Compound & System & Functional & Remark & Segregation energy from a substitutional site in bulk RhAl (negative if bound) (most stable site) [eV] \\
\hline
Cu substituting for Al at the coincidence interface of RhAl(110) with O-terminated α-quartz SiO2(0001) & one solute atom per 1.25 nm², matched at 10:6 surface cells, rotated by 0°, SiO2 strained by 0.9% and -1.1% & RPBE & not checked against measurements; an idealized interface, with no sites tried inside the SiO2; the partner has distorted & 0.71 \\